DFT results

Q: What does r2SCAN give for ZrNbW intermetallic (Imma, orthorhombic)?
A: The mean Bader basin volume V_Bader of Zr is 15.6 Å3, the mean Bader basin volume V_Bader of Nb is 18.6 Å3 and the mean Bader basin volume V_Bader of W is 23.6 Å3.